Task: estimate the optB86b-vdW result for Cu-site Co (Co_Cu) in cubic Pd7Cu intermetallic [No. 225] (substituted fraction x = 1/4).
Answer: spin polarization around the Fermi energy -13.34 % and largest atomic spin magnetic moment 2.159 μ_B

Q: What does PBEsol give for tetragonal Fe2Si (diiron silicide) [No. 123]?
A: The a-axis lattice constant is 2.768 Å and the cell parameter along the c axis is 8.174 Å.

Task: estimate the r²SCAN+D3(BJ) result for trigonal Al4SeS3Cl4 [No. 156].
Answer: bulk modulus K 28 GPa

Q: What does rev-vdW-DF2 give for tetragonal calcium ruthenium oxide Ca2Ru2O7 [No. 141]?
A: The N(E) within ~0.4 eV of E_F is 0.703 states/eV per atom.

Task: estimate the PBEsol result for a neutral Ba vacancy (V_Ba) (next to 5 Br and 1 Ge) in monoclinic Ba4GeBr4 [No. 12] (supercell size: 27 atoms, reference: pure elements).
Answer: formation energy 2.33 eV

Task: estimate the r²SCAN result for neutral H in an interstitial position (H_i) in orthorhombic titanium molybdenum silicide Ti4MoSi3 [No. 65] (32-site supercell).
Answer: largest atomic shift in the host crystal 0.232 Å

Q: What does r²SCAN give for tetragonal ordered Mg0.8Zn0.2Ag [No. 123]?
A: The N(E) within ~0.2 eV of E_F is 0.248 states/eV per atom.

Task: estimate the r²SCAN result for orthorhombic scandium platinum silicide ScPt2Si (0 1 0) [No. 63] (14.6 Å slab).
Answer: mean NN distance 2.516 Å, slab thickness between the outermost nuclei 13.36 Å and shortest interatomic distance 2.388 Å